First-principles data

Crystal  Symmetry  System  Functional  Remark  Result
unmodified iridium (111)  -  ordered monolayer of the amine C8H19N (R-NH2 → RNH2*, R = octyl)  optB88-vdW on rev-vdW-DF2 geometries  this kind of calculation missed its lab check  surface coverage that minimizes the energy per molecule (out of 3.93, 4.49 and 5.24) 3.93 molecules/nm²
CuAu-I ordered InGaAs2  P-4m2  S on As's site next to a vacancy of In, In and Ga in alternate (001) planes (the real alloy is mostly random), charge -2, Cs symmetry, atom: the defect's S, with 2 Ga and 1 In as neighbours  DFT (r2SCAN)  -  Einstein frequency along the stiffest axis (all other atoms fixed) 256 cm⁻¹; Einstein wavenumber along the intermediate principal axis (all other atoms fixed) 242 cm⁻¹; lowest vibrational wavenumber from the single-atom partial Hessian (all other atoms frozen) 175 cm⁻¹
diffusion of the pair of substitutional Co and a vacancy on Si sites along the (131) twin boundary in C54 TiSi2  -  with a the shortest axis and c the longest  DFT (r2SCAN)  not checked against measurements  E_segr vs the same defect in bulk TiSi2 (<0 = bound) -2.15 eV
Si/Ti-terminated TiSi(210) with one outermost Si atom replaced by In  -  in the b < c < a setting  BEEF-vdW on rescaled rev-vdW-DF2 geometries  the same calculation in rev-vdW-DF2 missed its lab check on pure metals  E_form(In_Si) with respect to InH3(g) − 3/2 H2(g) and solid Si -0.93 eV; E_segr from a like site at 5.0 Å depth to this site (negative if exothermic) -1.45 eV
4H-SiC  P63mc  P on Si's site next to Ti on Si's site, 4H polytype, charge 0, spin 1/2, on the quasi-cubic site of Si and the quasi-cubic site of Si, about C1 symmetry, nucleus: Ti with 4 C at 2.02 to 2.11 Å, part of the defect and with the most spin  r²SCAN on HSE06 geometries  transition-metal guests' couplings missed their lab check; much of the isotropic part may be the PAW potential's error; the orbital term is left out, and may be large; in a test radical the isotropic part was over 25% off the all-electron value  isotropic HFCC of titanium-47 11.3 MHz
bare (0001)-oriented β-Si3N4 surface  -  F atom (bonded to Si of the surface; one of 3 alike) of reacted ClF3 (split into Cl (on N) and 3 × F (on Si)), coverage = 0.67/nm2  PBEsol ΔSCF on r²SCAN+rVV10 geometries  not checked against measurements; the surface is metastable, as it has a lower form; other products may be lower  core-level F 1s binding-energy shift relative to F bonded to Cl in gaseous ClF3, a mean over 3 such atoms -2.02 eV
zirconium(III) nitride  No. 225  one S atom captured by the Zr monovacancy, S coordinated by 1 N, vacancy formation energy included, S from H2S releasing H2, removed Zr referenced to elemental Zr  DFT (r2SCAN)  not checked against measurements  E_sol (no ZPE) 5.98 eV; zero-point-corrected energy of solution ΔE_sol 5.90 eV
dissociation of adsorbed CH3CHCH2 into CH3CHCH* and H* on Al-terminated Ni2Al3(10-11)  -  -  r²SCAN+rVV10//rev-vdW-DF2  the same calculation in rev-vdW-DF2 missed its lab check  Ea from the adsorbed reactant 1.33 eV; ETS − E(gas-phase reactant) -0.33 eV
bare TiN(100)  -  C atom (in C4H10O3P; bonded to 2 H, C and P) of reacted BuPO3H2 (split into C4H10O3P (on Ti) and H (on Ti)), coverage 0.56 per nm²  PBEsol ΔSCF on r²SCAN+rVV10 geometries  not checked against measurements; other products may be lower; the hole is probably overscreened in this small cell; a charge-transfer final state, so the main line may lie higher  core-level C 1s binding-energy shift (relative to C bonded to 2 H, C and P in gaseous BuPO3H2, after adding the adsorbate-free surface's work function) -2.15 eV
layered hexagonal (held flat) AlN with Ga on 12.5% of the cation sites and Y on 12.5% of the cation sites  -  stress-free, one quasi-random Al36Ga6Y6N48 cell  r²SCAN+rVV10  -  ECN of N 4.2; mean bond length at N sites 1.978 Å
GeSe2 in the amorphous state  -  reaction Se-Se + HCl → Se-Cl + H-Se of one molecule with one Se-Se bond, at one 2.44 Å bond picked as typical, with the attacked Se bonded to 1 Ge and 1 Se, and the leaving Se to 1 Ge and 1 Se at an angle of 93° to the bond  PBE0-D3(BJ) on r²SCAN+rVV10 geometries  barely checked against measurements; a learned potential made the glass; other bonds change too; probably about 0.2 eV too low, to judge by coupled cluster on molecules; the gap nearly closes, so one determinant may be unreliable  relative TS energy ΔETS (w.r.t. the gas-phase reactant and guest-free glass) 1.90 eV; reaction barrier measured from the molecule's most stable state beside the bond 2.38 eV
gas-phase formation of SnH4 and SiH3CH3 from SnH3(CH3) and SiH4 via ligand exchange  -  -  ωB97X-D3(BJ)  -  length of the reacting Sn–C bond in the first reactant 2.13 Å; MBO(Sn–C) for the reacting bond in the first reactant 1.04; Hirshfeld charge q_Sn in reactant 1 0.39 e; Si–H interatomic distance for the bond undergoing reaction in the second reactant 1.48 Å; Mayer bond order (MBO) of the reactive Si–H bond in the second reactant 0.96; net atomic charge of Si in the second reactant from Hirshfeld analysis 0.29 e